Calculated properties

Task: estimate the HSE06 on r²SCAN geometries result for an In atom (bonded to 5 O and 1 H; to 6 O without the defect; 2.05 Å from the defect) at an O vacancy holding two H (charge 0; as two H on metals; the missing O was bonded to 3 In; nearest metals In at 2.0 Å, In at 2.1 Å, In at 2.2 Å, In at 3.3 Å and Zn at 3.3 Å) in amorphous indium zinc oxide with an atomic In:Zn ratio of 5:1 (remark: such values missed their lab check, which had only other elements; a learned potential made the glass).
Answer: ¹¹⁵In quadrupolar coupling constant C_Q -180 MHz

Q: What does HSE06 on r²SCAN geometries give for an In atom (bonded to 5 O; 3.22 Å from the defect) at interstitial H (charge +1; as a hydroxyl; nearest metals Ga at 2.3 Å, Zn at 2.5 Å, In at 2.6 Å, Ga at 3.0 Å and In at 3.2 Å) in In-Ga-Zn oxide (amorphous, 2:3:1 metal atomic ratio) (remark: such values missed their lab check, which had only other elements; a learned potential made the glass; the sign means little, as η is near 1)?
A: The ¹¹⁵In quadrupolar coupling constant C_Q is -134 MHz.

Task: estimate the LAK on r²SCAN geometries result for an In atom (with a share of the trapped electrons; neighbours O at 2.13, 2.14, 2.35, 2.37 and 2.48 Å; nearest metal In at 2.98 Å; 5.54 Å from the defect) at interstitial H (charge -1; as a hydroxyl; nearest metals Ga at 2.5 Å, Ga at 2.6 Å, Ga at 2.6 Å, In at 2.8 Å and In at 2.8 Å) in In-Ga-Zn oxide (amorphous, 3:2:1 metal atomic ratio) (remark: such values missed their lab check, which had only other elements; a learned potential made the glass; it may ionize in a larger cell; metals trap two of the electrons, and in HSE06 such forms are almost never as stable as charge +1; includes a lasting rearrangement of the glass).
Answer: ¹¹⁵In quadrupolar coupling constant C_Q 213 MHz and quadrupole asymmetry parameter η 0.40

Task: estimate the LAK on r²SCAN geometries result for an In atom (bonded to 5 O; 2.80 Å from the defect) at interstitial H (charge +1; as a hydroxyl; nearest metals Ga at 2.7 Å, Ga at 2.7 Å, In at 2.8 Å, In at 2.8 Å and In at 3.0 Å) in amorphous In-Ga-Zn oxide (In:Ga:Zn = 4:1:1) (remark: such values missed their lab check, which had only other elements; a learned potential made the glass).
Answer: ¹¹⁵In quadrupolar coupling constant C_Q 160 MHz

Task: estimate the LAK on r²SCAN geometries result for an In atom (bonded to 4 O and 1 H; to 5 O without the defect; 2.26 Å from the defect) at an O vacancy holding one H (charge +1; as H on metal; the missing O was bonded to 3 In and 1 Ga; nearest metals Ga at 1.7 Å, In at 2.4 Å, In at 2.4 Å, In at 2.8 Å and Zn at 3.5 Å) in In-Ga-Zn oxide (amorphous, 5:1:6 metal atomic ratio) (remark: such values missed their lab check, which had only other elements; a learned potential made the glass).
Answer: ¹¹⁵In quadrupolar coupling constant C_Q -212 MHz

Q: What does HSE06 on r²SCAN geometries give for an In atom (bonded to 6 O; to 5 O without the defect; 2.69 Å from the defect) at interstitial H (charge -1; as a hydroxyl; nearest metals In at 2.5 Å, In at 2.6 Å, In at 2.7 Å, In at 2.7 Å and In at 3.0 Å) in amorphous In-Ga-Zn oxide (In:Ga:Zn = 10:1:1) (remark: such values missed their lab check, which had only other elements; a learned potential made the glass; it may ionize in a larger cell; metals trap two of the electrons, and in HSE06 such forms are almost never as stable as charge +1; includes a lasting rearrangement of the glass)?
A: The ¹¹⁵In quadrupolar coupling constant C_Q is 242 MHz.

Task: estimate the LAK on r²SCAN geometries result for an In atom (bonded to 5 O; to 4 O without the defect; 3.36 Å from the defect) at an O vacancy with one H 4.4 Å away (charge -1; as H on metal; the missing O was bonded to 2 In and 2 Zn; the metals nearest to the vacant site are In at 1.8 Å, In at 2.0 Å, Zn at 2.2 Å, Zn at 3.2 Å and In at 3.5 Å) in amorphous In-Zn oxide (In:Zn = 2:1) (remark: such values missed their lab check, which had only other elements; a learned potential made the glass; the structure isn't a minimum in HSE06; it may ionize in a larger cell; metals trap two of the electrons, and in HSE06 such forms are almost never as stable as charge +1).
Answer: ¹¹⁵In quadrupolar coupling constant C_Q -243 MHz

Q: What does LAK on r²SCAN geometries give for an In atom (bonded to 6 O; 4.00 Å from the defect) at an O vacancy holding two H (charge 0; as two H on metals; the missing O was bonded to 4 In; nearest metals In at 2.2 Å, In at 2.2 Å, In at 2.3 Å, In at 2.4 Å and Ga at 3.7 Å) in amorphous indium gallium oxide with an atomic In:Ga ratio of 2:1 (remark: such values missed their lab check, which had only other elements; a learned potential made the glass)?
A: The ¹¹⁵In quadrupolar coupling constant C_Q is -203 MHz.

Q: What does HSE06 on r²SCAN geometries give for an In atom (bonded to 6 O; 2.82 Å from the defect) at interstitial H (charge -1; as a hydroxyl; nearest metals Zn at 2.6 Å, Zn at 2.6 Å, In at 2.6 Å, In at 2.8 Å and In at 2.8 Å) in amorphous In-Ga-Zn oxide (In:Ga:Zn = 2:1:3) (remark: such values missed their lab check, which had only other elements; a learned potential made the glass; it may ionize in a larger cell; metals trap two of the electrons, and in HSE06 such forms are almost never as stable as charge +1; includes a lasting rearrangement of the glass)?
A: The ¹¹⁵In quadrupolar coupling constant C_Q is 219 MHz.

Task: estimate the DFT (r2SCAN) result for an In atom (bonded to 4 O; to 5 O without the defect; 2.88 Å from the defect) at an O vacancy holding two H (charge +2; as one H on metal and a hydroxyl; the missing O was bonded to 1 In, 1 Ga and 1 Zn; nearest metals Zn at 1.9 Å, Ga at 2.1 Å, In at 2.9 Å, Ga at 3.3 Å and Ga at 3.3 Å) in In-Ga-Zn oxide (amorphous, 1:2:1 metal atomic ratio) (remark: such values missed their lab check, which had only other elements; a learned potential made the glass; the sign means little, as η is near 1).
Answer: ¹¹⁵In quadrupolar coupling constant C_Q 196 MHz and quadrupole asymmetry parameter η 0.90

Q: What does LAK on r²SCAN geometries give for an In atom (bonded to 6 O; 3.91 Å from the defect) at an O vacancy holding one H (charge +1; as H on metal; the missing O was bonded to 4 In; nearest metals In at 2.1 Å, In at 2.2 Å, In at 2.6 Å, In at 2.6 Å and In at 3.7 Å) in amorphous In-Ga-Zn oxide (In:Ga:Zn = 3:1:1) (remark: such values missed their lab check, which had only other elements; a learned potential made the glass; the sign means little, as η is near 1)?
A: The ¹¹⁵In quadrupolar coupling constant C_Q is 224 MHz.

Q: What does DFT (r2SCAN) give for an In atom (with a share of the trapped electrons; neighbours O at 2.16, 2.23, 2.27, 2.28 and 2.36 Å; nearest metal In at 3.05 Å; 1.74 Å from the defect) at an O vacancy with one H 2.0 Å away (charge -1; as H on metal; the missing O was bonded to 3 In; the metals nearest to the vacant site are In at 1.7 Å, In at 1.7 Å, In at 2.2 Å, Ga at 3.6 Å and Ga at 3.6 Å) in In-Ga-Zn oxide (amorphous, 3:1:2 metal atomic ratio) (remark: such values missed their lab check, which had only other elements; a learned potential made the glass; metals trap two of the electrons, and in HSE06 such forms are almost never as stable as charge +1)?
A: The ¹¹⁵In quadrupolar coupling constant C_Q is -149 MHz and the quadrupole asymmetry parameter η is 0.62.

Q: What does LAK on r²SCAN geometries give for an In atom (bonded to 5 O and 1 H; to 5 O without the defect; 1.94 Å from the defect) at interstitial H (charge -1; as H on metal; nearest metals Zn at 1.7 Å, In at 1.9 Å, In at 2.7 Å, In at 3.3 Å and Ga at 3.3 Å) in amorphous In-Ga-Zn oxide (In:Ga:Zn = 5:1:3) (remark: such values missed their lab check, which had only other elements; a learned potential made the glass; usually not the lowest form at this charge)?
A: The ¹¹⁵In quadrupolar coupling constant C_Q is 212 MHz.

Q: What does r²SCAN with semicore states give for an In atom (bonded to 4 O at 2.03 to 2.13 Å) in amorphous indium zinc oxide with an atomic In:Zn ratio of 1:1 (pristine, quenched model 6) (remark: such values missed their lab check, which had only other elements; a learned potential made the glass)?
A: The ¹¹⁵In quadrupolar coupling constant C_Q is -357 MHz.

Task: estimate the LAK on r²SCAN geometries result for an In atom (bonded to 5 O; to 6 O without the defect; 3.08 Å from the defect) at an O vacancy holding one H (charge +1; as H on metal; the missing O was bonded to 3 Ga; nearest metals Ga at 1.9 Å, Ga at 1.9 Å, Ga at 2.6 Å, In at 3.2 Å and Ga at 3.3 Å) in amorphous indium gallium oxide with an atomic In:Ga ratio of 1:2 (remark: such values missed their lab check, which had only other elements; a learned potential made the glass).
Answer: ¹¹⁵In quadrupolar coupling constant C_Q -384 MHz

Q: What does HSE06 on r²SCAN geometries give for an In atom (bonded to 5 O; to 6 O without the defect; 2.66 Å from the defect) at an O vacancy (charge 0; the missing O was bonded to 3 In and 1 Ga; nearest metals In at 1.7 Å, In at 2.0 Å, Ga at 2.4 Å, In at 2.7 Å and In at 3.6 Å) in amorphous indium gallium oxide with an atomic In:Ga ratio of 3:1 (remark: such values missed their lab check, which had only other elements; a learned potential made the glass)?
A: The ¹¹⁵In quadrupolar coupling constant C_Q is 230 MHz.

Q: What does LAK on r²SCAN geometries give for an In atom (bonded to 5 O and 1 H; to 5 O without the defect; 1.95 Å from the defect) at an O vacancy holding one H (charge -1; as H on metal; the missing O was bonded to 2 In and 2 Zn; nearest metals Zn at 1.7 Å, Zn at 2.0 Å, In at 2.1 Å, In at 2.1 Å and In at 3.1 Å) in amorphous In-Ga-Zn oxide (In:Ga:Zn = 1:1:2) (remark: such values missed their lab check, which had only other elements; a learned potential made the glass; it may ionize in a larger cell; metals trap two of the electrons, and in HSE06 such forms are almost never as stable as charge +1; the sign means little, as η is near 1)?
A: The ¹¹⁵In quadrupolar coupling constant C_Q is -156 MHz.

Q: What does HSE06 on r²SCAN geometries give for an In atom (bonded to 6 O; 3.45 Å from the defect) at an O vacancy with one H 2.9 Å away (charge -1; as H on metal; the missing O was bonded to 2 Ga and 1 Zn; the metals nearest to the vacant site are In at 2.1 Å, In at 2.1 Å, Zn at 2.2 Å, Zn at 3.3 Å and Ga at 3.4 Å) in In-Ga-Zn oxide (amorphous, 2:1:2 metal atomic ratio) (remark: such values missed their lab check, which had only other elements; a learned potential made the glass; it may ionize in a larger cell; metals trap two of the electrons, and in HSE06 such forms are almost never as stable as charge +1; includes a lasting rearrangement of the glass)?
A: The ¹¹⁵In quadrupolar coupling constant C_Q is 71 MHz.

Task: estimate the LAK on r²SCAN geometries result for an In atom (bonded to 5 O; 3.79 Å from the defect) at an O vacancy (charge 0; the missing O was bonded to 2 In and 2 Zn; nearest metals In at 1.5 Å, Zn at 1.9 Å, Zn at 2.4 Å, In at 2.5 Å and Zn at 2.9 Å) in amorphous indium zinc oxide with an atomic In:Zn ratio of 1:2 (remark: such values missed their lab check, which had only other elements; a learned potential made the glass; includes a lasting rearrangement of the glass).
Answer: ¹¹⁵In quadrupolar coupling constant C_Q -220 MHz

Task: estimate the LAK on r²SCAN geometries result for an In atom (bonded to 5 O at 2.09 to 2.28 Å) in amorphous In2O3 (defect-free, quenched sample 7) (remark: such values missed their lab check, which had only other elements; a learned potential made the glass).
Answer: ¹¹⁵In quadrupolar coupling constant C_Q 369 MHz

Task: estimate the DFT (r2SCAN) result for an In atom (bonded to 4 O and 1 H; to 6 O without the defect; 1.95 Å from the defect) at an O vacancy holding one H (charge +1; as H on metal; the missing O was bonded to 1 In, 1 Ga and 1 Zn; nearest metals Ga at 1.9 Å, In at 2.2 Å, Zn at 2.2 Å, Ga at 3.4 Å and Ga at 3.6 Å) in amorphous In-Ga-Zn oxide (In:Ga:Zn = 1:4:1) (remark: such values missed their lab check, which had only other elements; a learned potential made the glass).
Answer: ¹¹⁵In quadrupolar coupling constant C_Q -202 MHz and quadrupole asymmetry parameter η 0.58

Task: estimate the DFT (r2SCAN) result for an In atom (bonded to 4 O and 1 H; to 5 O without the defect; 2.22 Å from the defect) at an O vacancy holding two H (charge +2; as one H on metal and a hydroxyl; the missing O was bonded to 2 In and 2 Ga; nearest metals Ga at 2.0 Å, In at 2.3 Å, Ga at 2.3 Å, In at 3.0 Å and In at 3.3 Å) in amorphous indium gallium oxide with an atomic In:Ga ratio of 1:1 (remark: such values missed their lab check, which had only other elements; a learned potential made the glass; the sign means little, as η is near 1).
Answer: ¹¹⁵In quadrupolar coupling constant C_Q 252 MHz and quadrupole asymmetry parameter η 0.92

Task: estimate the LAK on r²SCAN geometries result for an In atom (bonded to 6 O; 3.37 Å from the defect) at interstitial H (charge +1; as a hydroxyl; nearest metals Ga at 2.5 Å, In at 2.7 Å, Ga at 2.9 Å, In at 3.1 Å and Zn at 3.1 Å) in a-InGaZnO4 (cooling rate 3 K/ps) (remark: such values missed their lab check, which had only other elements; a learned potential made the glass).
Answer: ¹¹⁵In quadrupolar coupling constant C_Q -226 MHz

Task: estimate the r²SCAN with semicore states result for an In atom (bonded to 5 O at 2.08 to 2.24 Å) in amorphous In-Zn oxide (In:Zn = 1:3) (defect-free, quenched sample 5) (remark: such values missed their lab check, which had only other elements; a learned potential made the glass; the sign means little, as η is near 1).
Answer: ¹¹⁵In quadrupolar coupling constant C_Q -138 MHz

Task: estimate the DFT (r2SCAN) result for an In atom (bonded to 5 O; to 6 O without the defect; 3.56 Å from the defect) at an O vacancy holding two H (charge 0; as two H on metals; the missing O was bonded to 3 In; nearest metals In at 1.9 Å, In at 2.1 Å, In at 2.3 Å, In at 3.1 Å and Ga at 3.4 Å) in In-Ga-Zn oxide (amorphous, 2:1:1 metal atomic ratio) (remark: such values missed their lab check, which had only other elements; a learned potential made the glass; the sign means little, as η is near 1).
Answer: ¹¹⁵In quadrupolar coupling constant C_Q 145 MHz and quadrupole asymmetry parameter η 0.91